Computed values

At the harmonic transition-state theory on r2SCAN+rVV10//rev-vdW-DF2 level, the reaction Zr(CH3O)(MeCp)2* → Zr(MeCp)2* + CH3O* on Si-terminated ZrSi2(021) (axes c < a < b) (remark: the same calculation in rev-vdW-DF2 missed its lab check on barriers; the barrier may be far too high, as the top wasn't joined to the reactant; no saddle, as the path falls straight to the products) shows a log10 of the forward rate constant in s⁻¹ at 200 °C of 2.7, a log10 of the forward rate constant in s⁻¹ at 300 °C of 4.4, a log10 of the forward rate constant in s⁻¹ at 400 °C of 5.6 and a common logarithm of the rate constant of the back reaction in s⁻¹ per site, at 300 °C and unit coverages of -2.4.
At the HSE06 on r2SCAN geometries level, an O atom (bonded to 4 Ga; 2.86 Å from the defect) at an O vacancy holding one H (charge -1; as H on metal; the missing O was bonded to 2 Ga and 1 Zn; nearest metals Ga at 1.8 Å, Ga at 1.9 Å, Ga at 3.1 Å, Ga at 3.1 Å and Zn at 3.3 Å) in amorphous Ga-Zn-O with Ga:Zn = 2:1 (remark: such values missed their lab check; a learned potential made the glass; metals trap two of the electrons) shows a ¹⁷O quadrupolar coupling constant C_Q of -1.98 MHz.
According to ωB97M-V/SMD//B3LYP-D4, Si–N bond cleavage in the silicon oxynitride cluster model Si(OSiH3)3-NHSiH3 by H3PO4 together with H3O⁺ in aqueous solution (3 further explicit waters, etchant at 1 mol/L, its parts already together, associative path) (remark: this method missed its lab check) has a G(reactant complex) − G(separated reactants) at 25 °C of 33.6 kJ mol⁻¹, a Gibbs free energy change at 25 °C from the separated reactants to transition state 1 (Si-O bond-forming step) of 37.7 kJ mol⁻¹, a relative Gibbs energy of the intermediate adduct (25 °C, separated reactants taken as zero) of 12.8 kJ mol⁻¹, a Gibbs energy at 25 °C of the second transition state, where the silicon–nitrogen bond breaks, referenced to infinitely separated reactants of 24.9 kJ mol⁻¹ and a Gibbs energy ΔG of the post-reactive complex relative to the reactants at infinite separation (25 °C) of -35.8 kJ mol⁻¹.
According to r2SCAN on HSE06 geometries, an Al–B defect pair (AlB–BN) in h-BN (at the measured lattice, charge +1, spin 1/2, about Cs symmetry, nucleus: B with 2 B at 1.59 to 1.60 Å, part of the defect and with the most spin) (remark: in a test radical the isotropic part was over 25% off the all-electron value) has a ¹¹B Fermi contact term A_iso of 223 MHz and a dipolar hyperfine coupling T of ¹¹B (A∥ = a_iso + 2T) of 28.6 MHz.
At the ωB97M-V/SMD//B3LYP-D4 level, the aqueous cleavage of the Si-Ge bond of Si(GeH3)(OH)2-GeH3 (a cluster model of SiGe) by water (no further explicit waters, etchant at 1 mol/L, direct path with no adduct) (remark: this method missed its lab check; ωB97M-V's barriers for Ge and SiGe are far above those from measured etch rates) shows a gas-phase electronic contribution to ΔG‡ at 25 °C of 125.2 kJ mol⁻¹, a solvation part of ΔG_act (continuum model, T = 25 °C) of -34.1 kJ mol⁻¹, a ΔZPE term of the free-energy barrier ΔG‡ at 25 °C of 6.1 kJ mol⁻¹, a thermal enthalpy contribution to the Gibbs free energy of activation at 25 °C of -3.0 kJ mol⁻¹ and a −TΔS contribution to ΔG‡ at 25 °C of 28.8 kJ mol⁻¹.
At the r2SCAN+rVV10 level, monoclinic (P21/c) Hf0.75Zr0.25O2 with Ge on 6.25% of the cation sites (stress-free, one quasi-random Hf23Zr7Ge2O64 cell) shows an effective coordination of O atoms of 3.3 and an average bond length lav of O of 2.107 Å.
According to r2SCAN+rVV10, strontium- and tin-codoped wurtzite GaN, with 8.33% and 8.33% of cation sites occupied, respectively (stress-free, one quasi-random Ga40Sr4Sn4N48 cell) (remark: this method missed its lab check) has a high-frequency relative permittivity ε∞ perpendicular to c of 5.85 and an extraordinary component of the high-frequency dielectric tensor, E ∥ c of 6.02.
At the r2SCAN level, a Be–vacancy defect pair (BeAl–VAs) in B3 AlAs (charge +2, atom: Al with 3 As at 2.39 Å, 3.0 Å from the defect) shows a ground-state Bader charge of Al of 1.89 e and a Bader charge difference Δq of Al (defective minus pristine crystal) of -0.10 e.